Computed values

When Bi (phase not stated) is measured, the band gap is 0.8 eV (monolayer, planar honeycomb bonded to SiC(0001), topologically nontrivial gap). Calculations on bismuth-IV (-3% uniaxial strain along [010], other dimensions held) with GGA-PBEsol yield a computed E_gap of 0.00 eV.